Computed values

r2SCANh run on SrTeO3 (strontium tellurite) (space group Pbcn, #60) finished: net magnetic moment = 0.0 μB per atom
r2SCAN run on Ca3As2O6 (space group P21/c, #14) finished: net magnetic moment = 0.0 μB per atom
r2SCAN+rVV10 run on Ag3Ru5Te10 (space group P21/c, #14) finished: net magnetic moment = 0.0 μB per atom
r2SCAN+rVV10 run on TlHg3Cd3SnAs3Se12 (space group R3, #146) finished: net magnetic moment = 0.0 μB per atom
r2SCAN run on Ba3CaAlO4(AsO4) (space group Pc, #7) finished: net magnetic moment = 0.0 μB per atom
r2SCAN run on Au3SbO4 (space group I-42m, #121) finished: net magnetic moment = 0.0 μB per atom
r2SCAN+U run on TiV2O7 (space group Cmmm, #65) finished: net magnetic moment = 0.0 μB per atom
r2SCAN run on LaRh3O6 (space group Pnma, #62) finished: net magnetic moment = 0.0 μB per atom
HSE06 run on rock-salt aluminum nitride finished: net magnetic moment = 0.0 μB per atom
r2SCAN run on NaPd3H4 (space group Pbam, #55) finished: net magnetic moment = 0.0 μB per atom
r2SCAN run on Sc2Mg4N (space group P-3m1, #164) finished: net magnetic moment = 0.0 μB per atom
r2SCAN run on Ti4MoAl (space group Cmmm, #65) finished: net magnetic moment = 0.0 μB per atom